Calculated properties

Calculations on aqueous [In(C3H4N2)(OH)(H2O)4]²⁺ (octahedral, singlet, ligand bound by 1 ring N, protonated at ring N; ligand, in any protonation state: imidazole) with ωB97M-V/SMD//B3LYP-D4 with no outer waters yield an In–N(ring) Wiberg bond index of 0.43, an In–OH Wiberg bond index of 0.61 and an In–O(water) Wiberg bond order of 0.27. Calculations on the aqueous [In(C7H3NO4)(H2O)4]⁺ ion (pentagonal bipyramidal, singlet, ligand bound by 2 carboxyl O and 1 ring N; ligand, in any protonation state: dipicolinate) with ωB97M-V/SMD//B3LYP-D4 with no outer waters yield an In–N(ring) Wiberg bond index of 0.33, a Wiberg bond index between In and the carboxyl O of the ligand of 0.31, a smallest Wiberg bond order among the In–OH2 bonds of 0.27 and a highest Wiberg bond index (WBI) between In and a coordinated water molecule of 0.30.